DFT results

TaNiCu in P-6m2 | r2SCAN | total DOS at the Fermi energy calculated with SOC 0.66 per eV per atom | cohesive energy with SOC 5.42 eV per atom